clean InP(110) slab, reaction Sb(CH3)3(g) → Sb(CH3)2* + CH3* (dissociative adsorption; Sb(CH3)2 goes to the P atom and CH3 to the In atom) at two top atoms that face each other across a trough (bare In and bare P), cell area 1.47 nm²; r²SCAN+rVV10; change in the cell's outward dipole (at the transition state, from the surface before the step): 0.38 e Å; change in the cell's outward dipole (with the products adsorbed, from the surface before the step): 0.33 e Å